DFT results

formula	functional	remark	proportion of the nitride etch rate attributable to the co-reactant	transition state energy on oxide with the additive [eV]	log10 etch rate (nitride, nm/min)	log10 of the selectivity toward nitride
HF/TFA (280 °C, 15000 Pa)	PBE-D3	the pressure is the additive's, beside 1,000 Pa of HF	0.86	0.03	0.50	3.49